First-principles data

Calculations on the (001) surface of rock-salt ScBi [Fm-3m] (14.9 Å film) with PBEsol yield an average nearest-neighbour interatomic distance of 2.927 Å, a slab thickness d between the centres of the outermost atoms of 12.19 Å and a shortest nearest-neighbor distance of 2.866 Å.

Calculations on the (100) surface of alpha-cristobalite silica (5.1-Å-thick slab) with PBE yield an average nearest-neighbour interatomic distance of 1.637 Å, a slab thickness d between the centres of the outermost atoms of 2.132 Å and a shortest nearest-neighbor distance of 1.623 Å.

Calculations on the (110) surface of magnesium oxide (4.5-Å-thick slab) with PBE yield an average nearest-neighbour interatomic distance of 2.077 Å, a slab thickness d between the centres of the outermost atoms of 2.922 Å and a shortest nearest-neighbor distance of 2.056 Å.

Calculations on a sheet of MnS2 [P-1] (1 layer) with r²SCAN+D3(BJ) yield an average nearest-neighbour interatomic distance of 2.205 Å, a vertical distance between the top and bottom atoms of 3.199 Å, a lattice parameter along the a axis of 6.045 Å and a b lattice parameter of 6.150 Å.

With r2SCAN, we obtain for the (11-20) surface of CaFCl [P6₃/mmc, #194] (5.9-Å-thick slab) an average nearest-neighbour interatomic distance of 2.376 Å, a slab thickness d between the centres of the outermost atoms of 4.322 Å and a shortest nearest-neighbor distance of 2.118 Å.

Calculations on the (11-20) surface of FeCo [P-6m2, #187] (8.5-Å-thick slab) with PBEsol (remark: doubtful) yield an average nearest-neighbour interatomic distance of 2.326 Å, a slab thickness d between the centres of the outermost atoms of 7.105 Å and a shortest nearest-neighbor distance of 2.279 Å.

Calculations on the (0001) surface of InGaO₃ [R-3, #148] (4.7-Å-thick slab) with PBEsol yield an average nearest-neighbour interatomic distance of 1.994 Å, a slab thickness d between the centres of the outermost atoms of 3.039 Å and a shortest nearest-neighbor distance of 1.991 Å.

With PBEsol, we obtain for the (010) surface of Nb2AsP [Imm2] (5.1 Å film) an average nearest-neighbour interatomic distance of 2.496 Å, a slab thickness d between the centres of the outermost atoms of 3.401 Å and a shortest nearest-neighbor distance of 2.444 Å.

Calculations on the (010) surface of PtNiGe₂ [Pmc2₁, #26] (6.0-Å-thick slab) with PBEsol yield an average nearest-neighbour interatomic distance of 2.389 Å, a slab thickness d between the centres of the outermost atoms of 4.507 Å and a shortest nearest-neighbor distance of 2.372 Å.

Calculations on an isolated sheet of boron phosphide with PBE yield an average nearest-neighbour interatomic distance of 1.855 Å, a vertical distance between the top and bottom atoms of 0.000 Å and a mean interatomic distance between phosphorus and its 3 nearest neighbouring atoms of 1.855 Å.

Calculations on a sheet of Hf2SSeTe2 [Pm] (2 layers) with PBE+D3(BJ) yield an average nearest-neighbour interatomic distance of 2.668 Å, a vertical distance between the top and bottom atoms of 9.767 Å and a mean interlayer d-spacing of 6.354 Å.

With PBEsol, we obtain for the (100) surface of matlockite-type SrFBr (4.2-Å-thick slab) an average nearest-neighbour interatomic distance of 2.619 Å, a slab thickness d between the centres of the outermost atoms of 3.381 Å and a shortest nearest-neighbor distance of 2.404 Å.

Calculations on the (11-20) surface of TaNbC₂ [R-3m, #166] (4.7-Å-thick slab) with PBEsol yield an average nearest-neighbour interatomic distance of 2.162 Å, a slab thickness d between the centres of the outermost atoms of 3.159 Å and a shortest nearest-neighbor distance of 2.107 Å.

Calculations on the (11-20) surface of RbLaCl₄ [R-3m, #166] (7.6-Å-thick slab) with PBE yield an average nearest-neighbour interatomic distance of 2.879 Å, a slab thickness d between the centres of the outermost atoms of 6.723 Å and a shortest nearest-neighbor distance of 2.700 Å.

Calculations on the (10-10) surface of indium nitride (9.2-Å-thick slab) with PBEsol yield an average nearest-neighbour interatomic distance of 2.094 Å, a slab thickness d between the centres of the outermost atoms of 7.187 Å and a shortest nearest-neighbor distance of 2.041 Å.

Calculations on the (100) surface of TiO2-II [Pbcn] (6.8 Å film) with PBEsol yield an average nearest-neighbour interatomic distance of 1.834 Å, a slab thickness d between the centres of the outermost atoms of 6.580 Å and a shortest nearest-neighbor distance of 1.770 Å.

With PBEsol, we obtain for the (100) surface of Si3C2Ge [Imm2] (7.8 Å film) an average nearest-neighbour interatomic distance of 1.960 Å, a slab thickness d between the centres of the outermost atoms of 7.874 Å and a shortest nearest-neighbor distance of 1.810 Å.

Calculations on the (110) surface of B2 ruthenium aluminide (10.5-Å-thick slab) with PBEsol yield an average nearest-neighbour interatomic distance of 2.564 Å, a slab thickness d between the centres of the outermost atoms of 8.380 Å and a shortest nearest-neighbor distance of 2.556 Å.

Calculations on the (11-20) surface of ScNbC₂ [R-3m, #166] (7.9-Å-thick slab) with PBEsol yield an average nearest-neighbour interatomic distance of 2.155 Å, a slab thickness d between the centres of the outermost atoms of 6.315 Å and a shortest nearest-neighbor distance of 2.057 Å.

Calculations on an isolated sheet of CdSnS₂ [R3m, #160] (2-layer) with r²SCAN+D3(BJ) yield an average nearest-neighbour interatomic distance of 2.540 Å, a vertical distance between the top and bottom atoms of 12.55 Å and a mean interlayer d-spacing of 7.733 Å.

With PBE+D3(BJ), we obtain for an isolated sheet of SnSTe [P3m1, #156] (3-layer) an average nearest-neighbour interatomic distance of 2.734 Å, a vertical distance between the top and bottom atoms of 15.54 Å and a mean interlayer d-spacing of 6.111 Å.

Calculations on the (11-20) surface of HfTiC [R3m] (7.9 Å film) with PBEsol yield an average nearest-neighbour interatomic distance of 2.097 Å, a slab thickness d between the centres of the outermost atoms of 6.371 Å and a shortest nearest-neighbor distance of 2.005 Å.

With PBEsol, we obtain for the (110) surface of β-HgS [F-43m] (10.4 Å film) an average nearest-neighbour interatomic distance of 2.496 Å, a slab thickness d between the centres of the outermost atoms of 8.635 Å and a shortest nearest-neighbor distance of 2.464 Å.

Calculations on an isolated sheet of alpha-germanium monosulfide (3-layer) with rev-vdW-DF2 yield an average nearest-neighbour interatomic distance of 2.443 Å, a vertical distance between the top and bottom atoms of 13.19 Å and a mean interlayer d-spacing of 5.283 Å.